With r2SCAN, we obtain for the Ca2Zr7O16 (01-12) surface in No. 148 (outermost layer O, subsurface O and Zr, from the bulk band edges) a conduction band minimum below the vacuum level of 1.82 eV.
With r2SCAN, we obtain for the (100) surface of Ca3Ni2O7 in Cmc21 (ending in O over Ca, from the bulk band edges) a conduction band minimum below the vacuum level of 4.00 eV.
Calculations on the C7H3AgN2O6 (0 0 1) surface in No. 14 (outermost layer O, subsurface Ag, from the bulk band edges) with HSE06 yield a conduction band minimum below the vacuum level of 4.62 eV.
Calculations on the (01-12) surface of Sc2(CN2)3 in R-3c (ending in N over C, from the bulk band edges) with HSE06 yield a conduction band minimum below the vacuum level of 2.84 eV.
Calculations on the (102) surface of BeAl2SiN4 in I-42m (ending in BeAl2SiN4 over BeAl2SiN4, from the bulk band edges) with HSE06 yield a conduction band minimum below the vacuum level of 2.48 eV.
With HSE06, we obtain for the SrMnAsF (1 0 2) surface in No. 129 (outermost layer MnF, subsurface As, from the bulk band edges) a conduction band minimum below the vacuum level of 2.10 eV.
With r2SCAN, we obtain for the β-Li3TaO4 (0 0 1) surface in No. 15 (outermost layer Li3TaO4, subsurface Li3TaO4, from the bulk band edges) a conduction band minimum below the vacuum level of 1.86 eV.
Calculations on the CO2 (0 0 1) surface in No. 136 (outermost layer half a plane of CO2, subsurface CO2, from the bulk band edges) with HSE06 yield a conduction band minimum below the vacuum level of 1.01 eV.
Calculations on the Cd2SnAs4 (1 0 0) surface in No. 62 (outermost layer As, subsurface Cd2SnAs, from the bulk band edges) with HSE06 yield a conduction band minimum below the vacuum level of 4.26 eV.
Calculations on the Co3Sb4O6F6 (02-21) surface in No. 146 (outermost layer half a plane of O2F2, subsurface Sb, from the bulk band edges) with HSE06 yield a conduction band minimum below the vacuum level of 3.04 eV.
With HSE06, we obtain for the (10-10) surface of KLiBeF4 in P63 (ending in LiBeF2 over F, from the bulk band edges) a conduction band minimum below the vacuum level of 0.98 eV.
With HSE06, we obtain for the C16H26Cu2N4O12 (1 0 -1) surface in No. 2 (outermost layer H (out of CH3O2), subsurface H (out of H2O), CH (out of CH2O), H, C, H, 2 H, H, O, HO (out of CH2O), C, HO (out of H2O), C3N, CH2O2 (out of CH3O2) and O, from the bulk band edges) a conduction band minimum below the vacuum level of 2.78 eV.